Task: estimate the r²SCAN ΔSCF on r²SCAN+rVV10 geometries result for a surface Ir atom (bonded to 9 Ir, and to Si of the adsorbate; 0.1 Å above the adsorbate-free surface's top heavy atom) beside intact adsorbed SiBr4 on bare Ir(111) (coverage 0.98 per nm²) (remark: its lab check passed, but had no case like this; at best metastable, as a reacted form is lower).
Answer: binding energy of the Ir 4f7/2 photoemission line (zero at the Fermi level, calibrated using one measured line) 60.50 eV, Ir 4f7/2 core-level shift with respect to the substrate line -0.31 eV, ΔBE_initial(Ir 4f7/2) vs. substrate peak -0.52 eV and Ir 4f7/2 final-state shift vs. the substrate line 0.21 eV